Computed values

Formula  Space group  Case  Theory  Remark  Result
Ta2N  No. 164  free-standing 1.24 nm thick (10-10) film, 14 atomic layers, both faces Ta-terminated and cut 0.89 Å above the next Ta layer, 300 K, current along [1-210]  r2SCAN  not checked against measurements; magnetic here, unlike the bulk, perhaps spuriously; functionals differ widely on its moments  ballistic electrical conductance per unit width with a rigid -0.2 eV shift of the Fermi level 7.77 G₀/nm; ballistic electrical conductance per unit width with a rigid -0.1 eV shift of the Fermi level 7.95 G₀/nm; ballistic electrical conductance per unit width with a rigid +0.1 eV shift of the Fermi level 9.24 G₀/nm; ballistic electrical conductance per unit width with a rigid +0.2 eV shift of the Fermi level 9.75 G₀/nm
NbAs  No. 109  free-standing 2.95 nm thick (001) film, 20 atomic layers, unlike faces with the top one Nb-terminated, with 8.3 N atoms/nm² adsorbed in an ordered layer on the top face, 300 K, current along the more conductive in-plane <100> axis  PBEsol + non-self-consistent spin-orbit coupling on rescaled r²SCAN geometries  not checked against measurements  G_ball/W 8.72 G₀/nm; Sharvin conductance per unit cross section G_Sh/A 0.231 ×10¹⁵ S/m²; specific ballistic conductance (G/A) divided by its bulk value 4.98; σ/σ_bulk (same constant τ) 4.33
Nb3Al  No. 223  free-standing 1.5 nm thick (100) film, 11 atomic layers, both faces Al/Nb-terminated, 300 K, current along the less conductive in-plane <100> axis  PBEsol on rescaled r²SCAN geometries  not checked against measurements; functionals differ widely on its moments  G_ball/W 7.67 G₀/nm; Sharvin conductance per unit cross section G_Sh/A 0.401 ×10¹⁵ S/m²; specific ballistic conductance (G/A) divided by its bulk value 0.414; σ/σ_bulk (same constant τ) 0.224
W  No. 229  free-standing 4.94 nm thick (110) film, 22 atomic layers, 300 K, current along [1-1-1]  PBEsol + non-self-consistent spin-orbit coupling on rescaled r²SCAN geometries  not checked against measurements  ballistic electrical conductance per unit width with a rigid -0.2 eV shift of the Fermi level 53.1 G₀/nm; ballistic electrical conductance per unit width with a rigid -0.1 eV shift of the Fermi level 54.4 G₀/nm; ballistic electrical conductance per unit width with a rigid +0.1 eV shift of the Fermi level 60.5 G₀/nm; ballistic electrical conductance per unit width with a rigid +0.2 eV shift of the Fermi level 66.1 G₀/nm
W2N  No. 141  free-standing 0.64 nm thick (100) film, 3 atomic layers, 300 K, current along [001]  r2SCAN  not checked against measurements  G_ball/W 4.40 G₀/nm; Sharvin conductance per unit cross section G_Sh/A 0.529 ×10¹⁵ S/m²; specific ballistic conductance (G/A) divided by its bulk value 0.733; σ/σ_bulk (same constant τ) 0.463
PtAl  P213  free-standing 1.22 nm thick (100) film, 10 atomic layers, both faces Al/Pt-terminated and cut 0.92 Å above the next Al/Pt layer, with 4.2 O atoms/nm² adsorbed in an ordered layer on the top face, 300 K, current along the less conductive in-plane <100> axis  RPBE on rescaled r²SCAN geometries  not checked against measurements  ballistic electrical conductance per unit width with a rigid -0.2 eV shift of the Fermi level 4.68 G₀/nm; ballistic electrical conductance per unit width with a rigid -0.1 eV shift of the Fermi level 4.38 G₀/nm; ballistic electrical conductance per unit width with a rigid +0.1 eV shift of the Fermi level 3.10 G₀/nm; ballistic electrical conductance per unit width with a rigid +0.2 eV shift of the Fermi level 3.29 G₀/nm
Re  P63/mmc  free-standing 0.63 nm thick (10-11) film, 6 atomic layers, both faces Re-terminated and cut 0.35 Å above the next layer, 300 K, current along [1-210]  PBEsol + non-self-consistent spin-orbit coupling on rescaled r²SCAN geometries  not checked against measurements  ballistic electrical conductance per unit width with a rigid -0.2 eV shift of the Fermi level 9.77 G₀/nm; ballistic electrical conductance per unit width with a rigid -0.1 eV shift of the Fermi level 9.42 G₀/nm; ballistic electrical conductance per unit width with a rigid +0.1 eV shift of the Fermi level 10.6 G₀/nm; ballistic electrical conductance per unit width with a rigid +0.2 eV shift of the Fermi level 11.2 G₀/nm
Al3Sc  No. 221  free-standing 1.3 nm thick (110) film, 9 atomic layers, both faces Al-terminated, with 4.2 O atoms/nm² adsorbed in an ordered layer on the top face, 300 K, current along [001]  RPBE on rescaled r²SCAN geometries  not checked against measurements  ballistic electrical conductance per unit width with a rigid -0.2 eV shift of the Fermi level 8.27 G₀/nm; ballistic electrical conductance per unit width with a rigid -0.1 eV shift of the Fermi level 8.24 G₀/nm; ballistic electrical conductance per unit width with a rigid +0.1 eV shift of the Fermi level 6.75 G₀/nm; ballistic electrical conductance per unit width with a rigid +0.2 eV shift of the Fermi level 6.59 G₀/nm
TaP  No. 109  free-standing 1.14 nm thick (001) film, 8 atomic layers, unlike faces with the top one Ta-terminated, with 9 Cl atoms/nm² adsorbed in an ordered layer on the top face, 300 K, current along the more conductive in-plane <100> axis  RPBE on rescaled r²SCAN geometries  not checked against measurements  ballistic electrical conductance per unit width with a rigid -0.2 eV shift of the Fermi level 8.83 G₀/nm; ballistic electrical conductance per unit width with a rigid -0.1 eV shift of the Fermi level 7.72 G₀/nm; ballistic electrical conductance per unit width with a rigid +0.1 eV shift of the Fermi level 5.97 G₀/nm; ballistic electrical conductance per unit width with a rigid +0.2 eV shift of the Fermi level 4.19 G₀/nm
Pt2Si  I4/mmm  free-standing 1.89 nm thick (001) film, 13 atomic layers, both faces Si-terminated, 300 K, current along [010]  PBEsol on rescaled r²SCAN geometries  not checked against measurements  ballistic electrical conductance per unit width with a rigid -0.2 eV shift of the Fermi level 10.3 G₀/nm; ballistic electrical conductance per unit width with a rigid -0.1 eV shift of the Fermi level 10.0 G₀/nm; ballistic electrical conductance per unit width with a rigid +0.1 eV shift of the Fermi level 10.1 G₀/nm; ballistic electrical conductance per unit width with a rigid +0.2 eV shift of the Fermi level 9.82 G₀/nm
IrSi  No. 62  free-standing 1.66 nm thick (101) film, 24 atomic layers, both faces Ir-terminated and cut 0.21 Å above the next Si layer, 300 K, current along [010]  PBEsol + non-self-consistent spin-orbit coupling on rescaled r²SCAN geometries  not checked against measurements; functionals differ widely on its moments  ballistic electrical conductance per unit width with a rigid -0.2 eV shift of the Fermi level 8.80 G₀/nm; ballistic electrical conductance per unit width with a rigid -0.1 eV shift of the Fermi level 10.8 G₀/nm; ballistic electrical conductance per unit width with a rigid +0.1 eV shift of the Fermi level 14.0 G₀/nm; ballistic electrical conductance per unit width with a rigid +0.2 eV shift of the Fermi level 12.6 G₀/nm
TaAs  No. 109  free-standing 1.17 nm thick (001) film, 8 atomic layers, unlike faces with the top one Ta-terminated, with 8.4 H atoms/nm² adsorbed in an ordered layer on the top face, 300 K, current along the less conductive in-plane <100> axis  PBEsol on rescaled r²SCAN geometries  not checked against measurements  G_ball/W 4.66 G₀/nm; Sharvin conductance per unit cross section G_Sh/A 0.310 ×10¹⁵ S/m²; specific ballistic conductance (G/A) divided by its bulk value 7.64; σ/σ_bulk (same constant τ) 4.12